DFT results

Cu₂LiNaO₂ (space group Immm, no. 71)
functional: PBEsol+D3(BJ)
remark: doubtful: it includes the strain energy of another functional's geometry
formation energy: -1.00 eV per atom

Al2TeSe (space group R3m)
functional: PET-OMAD-S+D3(BJ) (machine-learned potential)
formation energy: -0.38 eV per atom

Mn₅CuO₈ (space group I4̄m2, no. 119)
functional: PBE+U
formation energy: -1.86 eV per atom

MgCrO4 (space group I41/amd)
functional: PBEsol
formation energy: -2.15 eV per atom
experimental value: MgCrO4 (phase not stated): formation enthalpy -318.3 kcal/mol, or -2.3 eV/atom

K2CaNI (space group P4/mmm)
functional: LAK
formation energy: -0.68 eV per atom

RhNiLiO₄ (space group Imma, no. 74)
functional: PBE+U
formation energy: -1.45 eV per atom

Mn3Fe3Si2 (space group P-6m2)
functional: PBEsol
formation energy: -0.28 eV per atom

Cd2Hg3ZnTe6 (space group P3m1), P3m1 order with 10% unlike pairs
functional: r²SCAN
formation energy: -0.36 eV per atom

HfZrO₄ (space group P2/c, no. 13)
functional: r²SCAN+D3(BJ)-ATM
formation energy: -3.75 eV per atom

AlGa₂ScO₆ (space group Cm, no. 8)
functional: PBEsol
formation energy: -2.64 eV per atom

Pt₂GeSi (space group Pmc2₁, no. 26)
functional: PET-OMat-S (machine-learned potential)
formation energy: -0.55 eV per atom

Zn₃MgO₄ (space group P3m1, no. 156)
functional: SevenNet-0 (machine-learned potential)
formation energy: -1.77 eV per atom

Ga₃CoBa₂ (space group Fmmm, no. 69)
functional: PBE
formation energy: -0.22 eV per atom

PtInSn (space group P4/mmm)
functional: PBEsol
formation energy: -0.50 eV per atom

TiTaC₂ (space group P4/mmm, no. 123)
functional: r²SCAN
remark: doubtful: it includes the strain energy of another functional's geometry
formation energy: -0.95 eV per atom

Mn₆Cs₂O₁₃ (space group C2/m, no. 12)
functional: PBE+U
formation energy: -1.75 eV per atom

YAgSTe (space group Pmm2)
functional: AM05
formation energy: -1.06 eV per atom

PdPtRuMn (space group Pmmm, no. 47)
functional: PBE
remark: not the ground state
formation energy: -0.04 eV per atom

HgZnK₄Cl₈ (space group Pm, no. 6)
functional: r²SCAN
formation energy: -1.74 eV per atom

NbNF (space group Cmmm, no. 65)
functional: LDA
remark: doubtful: it includes the strain energy of another functional's geometry
formation energy: -1.78 eV per atom

In5P4As (space group I-4)
functional: PBE+D3
formation energy: -0.24 eV per atom

half-Heusler FeTaSb
functional: r²SCAN
formation energy: -0.19 eV per atom

copper indium diselenide (CuInSe₂), free-standing 2D crystal
functional: PBE
formation energy: -0.28 eV per atom

CuMgPCl (space group Pmm2, no. 25)
functional: PBE
formation energy: -0.54 eV per atom